[HSE06 on r2SCAN geometries] amorphous In-Ga oxide (In:Ga = 1:5), O atom (bonded to 1 In and 3 Ga at 1.98 to 2.28 Å), defect-free, quenched sample 7 (remark: such values missed their lab check; a learned potential made the glass): quadrupole coupling C_Q of ¹⁷O = -2.54 MHz
[r²SCAN] amorphous Ga-Zn-O with Ga:Zn = 2:1, O atom (bonded to 2 Ga and 2 Zn; 2.21 Å from the defect) at an O vacancy with two H 3.4 and 5.8 Å away (charge +2; as one H on metal and a hydroxyl; the missing O was bonded to 2 Ga and 1 Zn; the metals nearest to the vacant site are Ga at 1.7 Å, Ga at 2.0 Å, Zn at 2.2 Å, Ga at 3.3 Å and Zn at 3.4 Å) (remark: such values missed their lab check; a learned potential made the glass; includes a lasting rearrangement of the glass): quadrupole coupling C_Q of ¹⁷O = 2.62 MHz, field-gradient asymmetry η = 0.37
[HSE06 on r2SCAN geometries] amorphous In-Zn-O with In:Zn = 1:2, O atom (bonded to 1 In and 2 Zn; 3.33 Å from the defect) at an O vacancy holding one H (charge -1; as H on metal; the missing O was bonded to 5 Zn; nearest metals Zn at 1.8 Å, Zn at 1.9 Å, Zn at 2.1 Å, Zn at 2.2 Å and Zn at 2.3 Å) (remark: such values missed their lab check; a learned potential made the glass; it may ionize in a larger cell; metals trap two of the electrons, and in HSE06 such forms are almost never as stable as charge +1): quadrupole coupling C_Q of ¹⁷O = 5.01 MHz
[r²SCAN] amorphous In-Ga-Zn oxide (In:Ga:Zn = 5:1:3), O atom (bonded to 1 In and 3 Zn; 2.85 Å from the defect) at an O vacancy (charge 0; the missing O was bonded to 2 In and 2 Zn; nearest metals Zn at 1.5 Å, In at 1.9 Å, In at 2.0 Å, Zn at 2.9 Å and Zn at 3.5 Å) (remark: such values missed their lab check; a learned potential made the glass; the structure isn't a minimum in HSE06): quadrupole coupling C_Q of ¹⁷O = 3.03 MHz, field-gradient asymmetry η = 0.41
[r²SCAN] amorphous In-Ga-O with In:Ga = 2:1, O atom (bonded to 3 In and 1 Ga at 2.03 to 2.18 Å), quenched sample no. 5, free of defects (remark: such values missed their lab check; a learned potential made the glass): quadrupole coupling C_Q of ¹⁷O = -2.01 MHz, field-gradient asymmetry η = 0.59
[r²SCAN] amorphous In-Ga-O with In:Ga = 1:1, O atom (bonded to 2 In and 1 Ga at 1.81 to 2.03 Å), quenched sample no. 7, free of defects (remark: such values missed their lab check; a learned potential made the glass): quadrupole coupling C_Q of ¹⁷O = 4.89 MHz, field-gradient asymmetry η = 0.54
[r²SCAN] amorphous In-Ga-Zn-O (In:Ga:Zn = 10:1:1), O atom (bonded to 3 In and 1 Zn; to 4 In without the defect; 2.90 Å from the defect) at an O vacancy holding one H (charge -1; as H on metal; the missing O was bonded to 4 In; nearest metals In at 2.0 Å, In at 2.4 Å, Zn at 2.6 Å, In at 2.8 Å and In at 2.8 Å) (remark: such values missed their lab check; a learned potential made the glass; it may ionize in a larger cell; metals trap two of the electrons, and in HSE06 such forms are almost never as stable as charge +1; includes a lasting rearrangement of the glass): quadrupole coupling C_Q of ¹⁷O = 2.63 MHz, field-gradient asymmetry η = 0.78
[LAK on r2SCAN geometries] amorphous In-Ga-Zn-O (In:Ga:Zn = 1:3:2), O atom (bonded to 2 In and 1 Ga; 3.15 Å from the defect) at interstitial H (charge -1; as a hydroxyl; nearest metals Ga at 2.4 Å, Zn at 2.4 Å, In at 2.7 Å, Ga at 3.0 Å and Ga at 3.0 Å) (remark: such values missed their lab check; a learned potential made the glass; metals trap two of the electrons, and in HSE06 such forms are almost never as stable as charge +1): quadrupole coupling C_Q of ¹⁷O = 4.58 MHz